Simulation summary

* MoO(C2H4)F3* dissociation into MoOF3* and C2H4* on Mo(110): rev-vdW-DF2 Mo-C distance in the transition state (breaking bond) 2.54 Å, magnitude of the transition state's imaginary frequency (rigid slab) 60 cm-1, net Bader charge on the adsorbate in the transition state -2.26 e, zero-point correction to the forward barrier -0.03 eV
* CO2 adsorbed on Ru(10-11): rev-vdW-DF2 (remark: this method missed its lab check) adsorption energy (negative if bound) -0.86 eV, formation energy (against H2O(g), CH4(g) and H2(g)) 1.13 eV
* the gas-phase reaction NHCHCHNH → NHCHCNH + H: optB88-vdW//PBE0-D3(BJ) (remark: not checked against measurements) reaction enthalpy at 298 K 371.0 kJ/mol
* reactant-complex minimum on the gas-phase potential energy surface for HfI4 + Si(OSiH3)3 → HfI3 + SiI(OSiH3)3, doublet; second reactant: a molecular model of an E′ centre, which is a threefold Si with an unpaired electron; surface modeled: silica: r2SCAN-D4//ωB97X-D3(BJ) (remark: not checked against measurements; strong spin-orbit coupling is left out) enthalpy at 298 K relative to the separated reactants -62.4 kJ/mol
* monoclinic HfO2 in P21/c, interstitial Co, net spin 0 μB at charge -1 and 1 μB at charge -2: DD-r2SCAN (remark: one charge is never the lowest (negative U); one vibration describes it poorly; the host also self-traps holes; such values missed their lab check) emission width at 0 K (hole capture at charge -2) 0.43 eV
* CHC adsorbed on Si-terminated tetragonal MoSi2(112), slab area 1.24 × 10⁻¹⁴ cm² per cell: RPBE//rev-vdW-DF2 (remark: not checked against measurements; the surface itself rearranges; at best metastable in rev-vdW-DF2; a forced packing, past saturation) mean formation energy per adsorbate (12.9 per nm², against CH4(g) and H2(g)) 4.50 eV
* SiCl4 on 1 ML F-capped Si(111) (one F atop each top Si), intact molecule, surface coverage 0.87 nm^-2: r2SCAN+rVV10 (remark: an idealized termination) net Bader charge on the adsorbate 0.03 e, vacuum level shift on adsorption 0.01 eV
* hydrogen-free silicon oxycarbide glass with 9 atomic percent carbon (simulated as Si42C10O64), reaction Si-C + H2O → Si-OH + H-C of one molecule with one Si-C bond, one representative site: d(Si–C) = 1.87 Å, attacked Si neighbors 2 O + 2 C, leaving C neighbors 4 Si, ∠Si–C–Si = 101°, 105°, 127° from this bond: PBE0-D3(BJ) on r2SCAN+rVV10 geometries (remark: barely checked against measurements; the glass is a bond-switching model; probably about 0.2 eV too low, to judge by coupled cluster on molecules) transition-state energy (relative to the free gas and the empty glass) 2.46 eV, activation barrier (from the molecule's lowest state beside the bond) 2.33 eV
* a-InGaZnO4 (cooling rate 3 K/ps), O atom (bonded to 2 In, 1 Ga and 1 Zn; 2.95 Å from the defect) at interstitial H (charge +1; as a hydroxyl; nearest metals Ga at 2.5 Å, Zn at 2.7 Å, Zn at 2.7 Å, In at 2.8 Å and Zn at 2.8 Å): HSE06 on r2SCAN geometries (remark: such values missed their lab check; a learned potential made the glass) quadrupole coupling C_Q of ¹⁷O 4.37 MHz
* clean RuAl(110), surface Al atom (bonded to 6 Ru and 4 Al, and to Pt of the adsorbate; 0.2 Å below the adsorbate-free surface's top heavy atom; one of 2 alike) beside intact adsorbed Pt(MeCp)Me3, 1.00 nm⁻² coverage: r2SCAN ΔSCF on r2SCAN+rVV10 geometries (remark: its lab check passed, but had no case like this; partly dissociated, with a bond stretched by over 18%; at best metastable, as a reacted form is lower) core-level Al 2p3/2 binding-energy shift (relative to the substrate's own line) 0.19 eV, initial-state part of the Al 2p3/2 shift (relative to the substrate's own line) 0.27 eV, final-state (screening) part of the Al 2p3/2 shift (relative to the substrate's own line) -0.08 eV
* solid In(iPr-amd)2Cl, molecular solid, space group: C2/c, formula units per primitive cell: 2: rev-vdW-DF2 (remark: this method missed its lab check on differences between like compounds; probably too high, as the crystal has no thermal expansion or disorder) sublimation entropy at 298 K and 1 bar 266 J/(mol K)
* SiH2Cl2 adsorbed on bare hexagonal La2O3(0001), coverage 0.83 per nm², reacted: split into SiH2Cl (on La and O) and Cl (on La), 1 Si-Cl bond opened: rev-vdW-DF2//r2SCAN+rVV10 (remark: not checked against measurements; other products may be lower) reactive adsorption energy from the gas (negative if exothermic) -2.05 eV
* tetragonal SnO2 (P42/mnm) with 6.25% of the Sn atoms replaced by Si (1.7×10²¹ cm⁻³), periodic dopants in charge state q = 0, undoped lattice parameters from r2SCAN, w/o SOC: LAK on r2SCAN geometries (remark: not checked against measurements) dopant scattering potential for electrons (rms matrix element times cell volume, between states 0.82 Å⁻¹ apart and 1.90 eV from the band edge) 39 eV Å³
* AlN(10-10) slab with a single H adsorbed on every top-layer N and a single NH2 on every top-layer Al, band of the antisymmetric C-H stretch of CH3 bonded to N (the lower in wavenumber of 2 such; one mode per cell) at the reacting site after the step N-H* + Hf(NEtMe)4 → N-Hf(NEtMe)3* + HNEtMe, computational cell 0.9 nm² in area: PBEsol (remark: not checked against measurements; the product may have lower forms) infrared intensity (per cell, field normal to the surface) 9.3 km/mol
* the gas-phase dissociation AsO(OH)⁺ → As(OH) + O⁺: ωB97M-V//ωB97X-D3(BJ) (remark: not checked against measurements) dissociation energy at 0 K 8.87 eV
* gaseous W(C2H4)(CO)5, name: pentacarbonyl(ethylene)tungsten: PBE0-D3(BJ)//ωB97X-D3(BJ) (remark: not checked against measurements; the ion is at best metastable) adiabatic electron affinity 0.56 eV, anion vertical detachment energy 1.15 eV